First-principles data

[a mean-field microkinetic model on optB88-vdW//rev-vdW-DF2 (worse than guessing on published processes)] thermal ALD of molybdenum on Mo(110) with MoO2F2 as the precursor, followed by HI and then H2, doses: 10 Pa for 2 s then 100 Pa for 10 s then 100 Pa for 10 s, with 5 s purges (remark: this model missed its lab check; saturation is unsure, as dense layers rebuild the surface; no growth of Mo; that may be false, as this functional puts deposition too far uphill): net growth per cycle (GPC) of Mo at 100 °C = 0.00 atoms/nm², net growth per cycle (GPC) of Mo at 200 °C = 0.00 atoms/nm²
[a mean-field microkinetic model on rev-vdW-DF2 (worse than guessing on published processes)] thermal ALD of Mo3Si on Si-terminated Mo3Si(110) using MoOCl4 and then Si3H8, doses: 10 Pa for 2 s then 100 Pa for 10 s, with 5 s purges (remark: this model missed its lab check; some by-products' volatility is assumed; saturation is unsure, as dense layers rebuild the surface; no growth of Mo3Si, with solid SiO2 favoured; that may be false, as this functional puts deposition too far uphill; the amount may depend on the film's assumed reach): net growth per cycle (GPC) of Mo at 100 °C = 0.00 atoms/nm², net growth per cycle (GPC) of Si at 100 °C = 0.00 atoms/nm², net growth per cycle (GPC) of Mo at 200 °C = 0.0063 atoms/nm², net growth per cycle (GPC) of Si at 200 °C = 0.013 atoms/nm²